Computed values

Formula  Space group  Theory  Result
Cs3Pu4Br12  Immm  r²SCAN+rVV10  net magnetic moment μ 1.21 μB per atom
BOS  P1, No. 1  r²SCAN+rVV10  average Bader volume of B 2.4 Å³; average Bader volume of O 16.3 Å³; average Bader volume of S 25.4 Å³
scandium rhodium germanide Sc3Rh2Ge4  C2/m, No. 12  r2SCAN  nearest-neighbour bond length d(Rh–Ge) 2.40 Å; nearest-neighbour bond length d(Sc–Ge) 2.77 Å
sodium magnesium technetium nitride NaMg2TcN4  Pmn2_1, No. 31  r²SCAN shifted to the HSE06 gap  threshold energy for direct absorption of 1 per micrometer 3.09 eV; calculated onset–gap separation (E_onset − E_gap) 0.01 eV; threshold energy for direct absorption of 10 per micrometer 3.27 eV; optical absorption coefficient for vertical transitions at a wavelength of 589 nm 0.00 per μm; theoretical maximum power conversion efficiency of a 0.5 μm thick solar cell from direct absorption 3.5 %